Computed values

When Al2MgSe4 (P-42m, tetragonal) is calculated with r²SCAN+rVV10, the magnetic moment is 0.00 μB/atom.